Simulation summary

Task: estimate the HSE06 hybrid DFT result for Au on Si's site next to Te on Si's site in diamond cubic Si (Fd-3m) (charge 0, spin 1/2, about Cs symmetry, nucleus: Au with 3 Si at 2.35 to 2.38 Å and 1 Te at 2.75 Å, part of the defect and with the most spin) (remark: transition-metal guests' couplings missed their lab check; the orbital term is left out, and may be large).
Answer: principal ¹⁹⁷Au hyperfine value (smallest in size) -4.13 MHz, principal ¹⁹⁷Au hyperfine value (middle in size) -61.7 MHz, principal ¹⁹⁷Au hyperfine value (largest in size) -70.0 MHz and core-polarization part of the isotropic ¹⁹⁷Au hyperfine coupling -5.10 MHz